Calculated properties

Cd<sub>3</sub>HgZn<sub>2</sub>Se<sub>6</sub> (space group No. 1) by DFT-r2SCAN -> mean distance from Hg to its 4 nearest neighbours 2.672 Å
VZrCN (space group No. 160) by DFT-PBEsol -> density of states within about 0.2 eV of the Fermi level 0.438 states/eV per atom, mean Fermi velocity 4.093 10⁵ m/s, shear modulus (Hill average) 182.3 GPa, Young's modulus (Hill average) 448.8 GPa, elastic constant C11 504.5 GPa, elastic constant C12 152.5 GPa